Relaxed structures from a DFT study of Ag on Zn's site next to Ga on Zn's site in ZnO (P63mc)

They can include metastable forms, forms that only their symmetry keeps from distorting, and reference structures, such as a clean host or a free molecule. Many lattices were held, and may come from another functional. Learned potentials proposed many of the starting structures, and made any amorphous part.

A supercell with the defect (1 Ag, 1 Ga, 70 O and 68 Zn atoms, charge +1, net moment 1 μB), relaxed in HSE06:
140
Lattice="0 11.2078 -5.2115 8.0885 -8.4059 -5.2115 -8.0885 -8.4059 -5.2115" pbc="T T T"
O 0.005 -3.737 -13.659
O -0.018 -9.336 -13.584
Zn 0.015 -7.423 -13.059
Zn -1.617 -4.659 -13.028
Zn 1.631 -4.65 -13.035
Zn -3.252 -1.882 -13.018
Zn 0.004 -1.873 -13.026
Zn 3.232 -1.86 -13.041
O 0.011 -13.084 -11.057
O -1.828 -10.479 -11.087
O 1.822 -10.294 -11.079
O 0.075 -7.212 -11.079
O -1.624 -4.622 -11.052
O 1.665 -4.621 -11.059
O 0.005 -1.859 -11.053
O 3.242 -1.839 -11.067
O -1.618 0.932 -11.054
O 1.614 0.946 -11.107
O 4.842 0.948 -11.072
O 3.263 -7.569 -11.024
O -3.208 -7.489 -11.044
O -3.243 -1.859 -11.041
O -4.85 0.939 -11.048
Ag -0.279 -9.196 -10.563
Zn 0.01 -14.957 -10.426
Zn -1.652 -12.279 -10.393
Zn 1.621 -12.156 -10.438
Zn -1.638 -6.471 -10.414
Zn 1.706 -6.449 -10.39
Zn -3.248 -3.72 -10.415
Zn 0.017 -3.728 -10.431
Zn 3.268 -3.691 -10.42
Zn -4.859 -0.926 -10.435
Zn -1.615 -0.936 -10.428
Zn 1.617 -0.918 -10.441
Zn 4.853 -0.918 -10.43
Zn 3.219 1.849 -10.411
Zn -6.466 1.874 -10.436
Zn -3.23 1.872 -10.427
Zn -0.001 1.875 -10.443
Zn 6.464 1.87 -10.425
O 3.231 -9.338 -8.573
O 1.613 -12.132 -8.463
O 4.854 -6.558 -8.46
O -4.848 -6.541 -8.451
O 6.464 -3.772 -8.473
O 0.008 -3.737 -8.452
O 1.615 -0.927 -8.464
O 4.843 -0.93 -8.453
O -6.443 1.884 -8.45
O 0.01 1.87 -8.464
O -4.844 4.685 -8.458
O -1.625 -12.163 -8.428
O -3.251 -9.342 -8.445
O -0.043 -9.309 -8.424
O -1.622 -6.519 -8.444
O 1.639 -6.531 -8.435
O -6.477 -3.739 -8.449
O -3.24 -3.722 -8.429
O 3.245 -3.732 -8.446
O -4.848 -0.922 -8.447
O -1.618 -0.934 -8.441
O -3.228 1.872 -8.439
O 3.237 1.86 -8.442
O 6.467 1.876 -8.447
O -1.615 4.682 -8.446
O 1.624 4.672 -8.442
O 4.846 4.66 -8.441
Zn 1.583 -10.274 -7.864
Zn 6.427 -1.918 -7.851
Zn -4.841 0.942 -7.853
Zn -4.868 -10.279 -7.815
Zn -1.655 -10.296 -7.816
Zn 4.866 -10.277 -7.821
Zn -3.231 -7.473 -7.82
Zn 3.244 -7.461 -7.808
Zn -0.002 -7.427 -7.812
Zn -4.857 -4.676 -7.826
Zn -1.613 -4.652 -7.817
Zn 1.626 -4.65 -7.805
Zn 4.847 -4.685 -7.815
Zn -6.458 -1.878 -7.844
Zn -3.232 -1.858 -7.846
Zn 0.007 -1.869 -7.831
Zn 3.224 -1.863 -7.82
Zn -1.601 0.939 -7.835
Zn 1.616 0.932 -7.816
Zn 4.858 0.932 -7.814
Zn -3.233 3.748 -7.834
Zn 0.003 3.737 -7.834
Zn 3.232 3.728 -7.809
Zn -1.619 6.544 -7.811
Zn 1.61 6.537 -7.806
O 3.219 -7.506 -5.854
O -1.604 0.933 -5.852
O -3.241 3.723 -5.852
O 0.003 3.731 -5.855
O -6.465 -7.473 -5.848
O -3.225 -7.472 -5.841
O -0.002 -7.46 -5.842
O 6.474 -7.475 -5.84
O -4.843 -4.677 -5.848
O 1.607 -4.677 -5.835
O 4.807 -4.74 -5.845
O -1.625 -4.649 -5.839
O -0.022 -1.875 -5.849
O 3.181 -1.885 -5.845
O -3.287 -1.806 -5.807
O 1.625 0.927 -5.84
O 3.239 3.728 -5.831
O -1.619 6.541 -5.826
O 1.605 6.541 -5.818
O -0.004 9.332 -5.814
Zn 4.835 -6.588 -5.202
Zn -4.846 -6.544 -5.224
Zn -1.619 -6.524 -5.214
Zn 1.62 -6.54 -5.207
Zn -3.242 -3.75 -5.216
Zn 0.002 -3.737 -5.201
Zn 3.229 -3.75 -5.207
Zn 4.778 -0.954 -5.203
Ga -4.84 -0.939 -5.236
Zn -1.588 -0.915 -5.202
Zn 1.588 -0.938 -5.205
Zn -3.189 1.88 -5.214
Zn 0.017 1.872 -5.218
Zn 3.246 1.857 -5.216
Zn -1.614 4.659 -5.237
Zn 1.616 4.662 -5.219
Zn -0.007 7.468 -5.178
O -3.238 -3.722 -3.244
O -0.004 -3.732 -3.224
O 3.229 -3.74 -3.226
O -1.621 -0.933 -3.232
O 1.603 -0.938 -3.227
O 0.003 1.862 -3.242
Zn -0.004 -1.872 -2.585
Zn -1.607 0.937 -2.601
Zn 1.623 0.933 -2.615
Zn -0.003 3.726 -2.615
